First-principles data

PET-OMAD-S (machine-learned potential) gives BaBi (space group P-6m2) a Hill-averaged shear modulus G_H of 13.95 GPa, an E_Hill of 35.48 GPa, a C11 of 41.42 GPa, a C12 of 23.25 GPa, a C13 of 11.70 GPa and a C33 of 57.05 GPa.